Compound, Case, Functional, Remark, Minimum Co-Co interatomic distance in the cluster [Å], d_min to surface N [Å], Σq_Bader over the cluster atoms [e], "ms of the cluster (Hirshfeld, net) [μ_B]", Cluster adhesion energy referenced to the unrelaxed gas-phase cluster in its supported shape (positive means bound) [eV]
2-atom Co cluster on TiN(111) terminated by a complete NH layer at the positions of the next N layer, lowest flat-lying form, r2SCAN+rVV10, an idealized termination, 2.73, 1.86, 1.25, 0.0, 4.72